| Crystal | Symmetry | Functional | Computed band gap [eV] |
|---|---|---|---|
| AgHg3Si2OF13 | R3m | hybrid DFT (HSE06) | 1.87 |
| Y4MnN5 | Cmcm | DFT (r2SCAN) | 0.71 |
| rubidium auride oxide | P63/mmc | DFT (r2SCAN) | 1.22 |
| Ru2P2S | C2/m | r2SCAN+rVV10 | 0.00 |